{"formula": "interstitial O near the interface of amorphous Al2O3 on amorphous In3GaZn2O8", "case": "3.6 Å into the amorphous Al2O3 from interface 1, bonded to 1 Al + 1 In + 1 O at charge +1, bonded to 3 Al at charge -2, Fermi level at the VBM of amorphous In3GaZn2O8, against O2 molecules", "xc": "r²SCAN", "remark": "one site in one model; not checked against measurements", "formation energy (charge 0) [eV]": 1.21, "formation energy (charge -2) [eV]": 2.87}
{"formula": "V_In near the Al2O3/In-terminated InP(001) interface", "case": "1.2 Å into the InP from interface 1, the upper cation-terminated (001) face of InP against Al2O3, at a site bonded to 2 O + 2 P, Fermi level at the VBM of InP, against tetragonal In", "xc": "HISS", "remark": "one site in one model; the defect moves or rebonds away from this site; a charge may be bound only by the small cell; a hybrid's energy for a metal is a doubtful reference; not checked against measurements", "formation energy (charge +3) [eV]": -0.11, "formation energy (charge +2) [eV]": 0.79}
{"formula": "CH3CH(CH3)NCHCNCH(CH3)CH3 adsorbed on Co/Si-terminated CoSi(100) precovered with 12.8 Si per nm²", "case": "1.56 nm² cell", "xc": "optB88-vdW//rev-vdW-DF2", "remark": "the same calculation in rev-vdW-DF2 missed its lab check on clean surfaces", "formation energy (against CH4(g), NH3(g) and H2(g)) [eV]": 5.66, "change in adsorption energy from the clean surface (positive if weaker) [eV]": 0.23}
{"formula": "near-interfacial V_O in an amorphous ZrO2/Al2O3 bilayer, both layers amorphous", "case": "1.9 Å from interface 1 in a-Al2O3, coordinated by 3 Al, E_F at the a-ZrO2 VBM, chemical potential referenced to O2 molecules", "xc": "HSE06", "remark": "one site in one model; not converged with the cell's size; a lower structure may be missing; not checked against measurements", "formation energy (charge +2) [eV]": -2.79}
{"formula": "RuH(PF3)4 adsorbed on Al/Ru-terminated RuAl(110)", "xc": "rev-vdW-DF2", "remark": "this method missed its lab check", "formation energy (against Ru(s), HF(g), PH3(g) and H2(g)) [eV]": -10.32}
{"formula": "OH adsorbed on the O-precovered (12.9 nm⁻²), Si-terminated (112) surface of tetragonal WSi2", "case": "cell cross-section 1.24 nm^2", "xc": "RPBE//rev-vdW-DF2", "remark": "the same calculation in rev-vdW-DF2 missed its lab check on clean surfaces; the surface itself rearranges; the layer rearranges into a higher form than its reference, and a lower one may exist; may include a further rebuilding of the surface", "formation energy (against H2O(g) and H2(g)) [eV]": -1.22, "change in adsorption energy from the clean surface (positive if weaker) [eV]": -0.07}
{"formula": "adsorbed O atom on IrSi(011) (setting b < a < c) with Si termination and a precoverage of 2.5 OH per nm²", "case": "cell cross-section 1.57 nm^2", "xc": "rev-vdW-DF2", "remark": "this method missed its lab check on clean surfaces", "formation energy (against H2O(g) and H2(g)) [eV]": 0.03, "change in adsorption energy from the clean surface (positive if weaker) [eV]": -0.14}
{"formula": "SiH2CH3 on Si-terminated CoSi2(111) with 3.6 preadsorbed CO per nm²", "case": "cell cross-section 1.12 nm^2", "xc": "optB88-vdW//rev-vdW-DF2", "remark": "the same calculation in rev-vdW-DF2 missed its lab check on clean surfaces", "formation energy (against CH4(g), SiH4(g) and H2(g)) [eV]": -0.36, "change in adsorption energy from the clean surface (positive if weaker) [eV]": 0.22}
{"formula": "CCCHC(O)CO adsorbed on Rh(100)", "xc": "optB88-vdW//rev-vdW-DF2", "remark": "the same calculation in rev-vdW-DF2 missed its lab check", "formation energy (against CH4(g), H2O(g) and H2(g)) [eV]": 6.40}
{"formula": "SiCl2F adsorbed on the Si/Ti termination of Ti5Si3(0001)", "xc": "optB88-vdW//rev-vdW-DF2", "remark": "the same calculation in rev-vdW-DF2 missed its lab check; the program warned about an electronic state", "formation energy (against HF(g), SiH4(g), HCl(g) and H2(g)) [eV]": -5.26}
{"formula": "Cu(hfac) adsorbed on Al/Cu-terminated θ-CuAl2(101)", "case": "hfac: hexafluoroacetylacetonate", "xc": "optB88-vdW//rev-vdW-DF2", "remark": "the same calculation in rev-vdW-DF2 missed its lab check", "formation energy (against Cu(s), H2O(g), CH4(g), HF(g) and H2(g)) [eV]": 7.21}
{"formula": "CH2CH2I adsorbed on Mo(110) precovered with 2.3 (Cp) per nm²", "case": "1.75 nm² cell", "xc": "RPBE//rev-vdW-DF2", "remark": "the same calculation in rev-vdW-DF2 missed its lab check on clean surfaces; an adsorbed state may be short-lived", "formation energy (against CH4(g), HI(g) and H2(g)) [eV]": 2.05}
{"formula": "O_i near the SiO2/Si0.5Ge0.5(001) interface, Si0.5Ge0.5 strained to Si", "case": "1.0 Å into the Si0.5Ge0.5 from interface 2, bonded to 2 Si at charge 0, Fermi level at the VBM of Si0.5Ge0.5, against O2 molecules", "xc": "HSE06", "remark": "one site in one model; not converged with the cell's size; not checked against measurements", "formation energy (charge 0) [eV]": -3.74}
{"formula": "CHCHO on the (100) surface of iridium", "xc": "r²SCAN+rVV10//rev-vdW-DF2", "remark": "the same calculation in rev-vdW-DF2 missed its lab check", "formation energy (against CH4(g), H2O(g) and H2(g)) [eV]": 1.56}
{"formula": "adsorbed H atom on the Si-terminated Mo3Si(110) surface precovered with 8.9 Cl atoms/nm²", "case": "cell cross-section 1.35 nm^2", "xc": "optB88-vdW//rev-vdW-DF2", "remark": "the same calculation in rev-vdW-DF2 missed its lab check on clean surfaces", "formation energy (against H2(g)) [eV]": -0.14, "change in adsorption energy from the clean surface (positive if weaker) [eV]": -0.12}
{"formula": "Mo_Si near the amorphous SiO2/MoS2 monolayer heterointerface", "case": "4.2 Å into the amorphous SiO2 from interface 2, at a site bonded to 4 O, Fermi level at the VBM of monolayer MoS2, against bcc Mo and Si", "xc": "HISS", "remark": "one site in one model; a hybrid's energy for a metal is a doubtful reference; not checked against measurements", "formation energy (charge +1) [eV]": 4.17, "formation energy (charge 0) [eV]": 4.50}